DFT results

r2SCAN+rVV10 predicts that a parallel bilayer of InSe with its upper layer shifted 5/12 of the cell's long diagonal from AbbA AbbA stacking (at +1% biaxial strain, sites lettered from the bottom, anions in capitals, AbbA BccB is at 1/3) (remark: not checked against measurements) has a relative energy with respect to AbbA BccB stacking of 11.56 meV per unit cell, an interlayer spacing d (between the facing atomic planes) of 3.180 Å and an electrostatic potential of the top vacuum region relative to the bottom one of 2.7 mV.